Calculated properties

monoclinic disodium trithiocarbonate (Na$_2$CS$_3$) (C2/c, no. 15), $\mathrm{V_{C}}^{×}$ center, 36-atom supercell, referenced to the pure elements by r²SCAN => energy of formation -0.06 eV
InGaAs2 (Pmc21), neutral Ga vacancy, 32-atom cell, from the pure elements by r²SCAN+D3(BJ) => energy of formation 3.66 eV
ZrNbRh6 (P63/mmc), neutral Nb vacancy, 48-atom cell, from the pure elements by TM (remark: doubtful: it includes the strain energy of another functional's geometry) => energy of formation 5.65 eV
rhombohedral Sc$_2$N (R$\bar{3}$m, no. 166), $\mathrm{V_{N}}^{×}$ center (site 1 of 2), 24-atom supercell, N-rich conditions by GGA-PBEsol => energy of formation 4.77 eV
trigonal Ir$_2$Al$_3$ (P$\bar{3}$m1, no. 164), $\mathrm{V_{Ir}}^{×}$ center, 45-atom supercell, Al-rich conditions by SCAN+rVV10 (remark: doubtful: it includes the strain energy of another functional's geometry) => energy of formation -0.43 eV
rhombohedral Ru$_3$Sn$_2$S$_2$ (R$\bar{3}$m, no. 166), $\mathrm{V_{Sn}}^{×}$ center (6-fold site), 28-atom supercell, referenced to the pure elements by r²SCAN => energy of formation 3.02 eV
tetragonal GaAlSb$_2$ (P$\bar{4}$m2, no. 115), $\mathrm{V_{Ga}}^{×}$ center (site 2 of 2), 48-atom supercell, referenced to the pure elements by PBEsol+D3 (remark: doubtful: it includes the strain energy of another functional's geometry) => energy of formation 2.22 eV
trigonal HfTi$_4$NbN$_6$ (P3m1, no. 156), $\mathrm{V_{N}}^{×}$ center (site 5 of 6), 48-atom supercell, referenced to the pure elements by MACE-MPA-0 (machine-learned potential) => energy of formation 1.81 eV
trigonal Cs$_3$As$_2$Cl$_9$ (P$\bar{3}$m1, no. 164), $\mathrm{V_{Cs}}^{×}$ center (site 2 of 2), 28-atom supercell, referenced to the pure elements by HSE06 (remark: doubtful: it includes the strain energy of another functional's geometry) => energy of formation 4.79 eV
monoclinic Sn$_2$Ge$_3$S$_2$Se$_3$ (Cm, no. 8), $\mathrm{Ge_{Se}}^{×}$ center (site 3 of 3), 30-atom supercell, referenced to the pure elements by GGA-PBEsol => energy of formation 1.56 eV
tetragonal Mo$_2$RuAl$_5$ (P4/mmm, no. 123), $\mathrm{V_{Ru}}^{×}$ center, 32-atom supercell, referenced to the pure elements by r²SCAN => energy of formation 0.45 eV
hexagonal HfRhSn (P$\bar{6}$2c, no. 190), $\mathrm{V_{Rh}}^{×}$ center (9-fold site), 36-atom supercell, referenced to the pure elements by r²SCAN => energy of formation 2.14 eV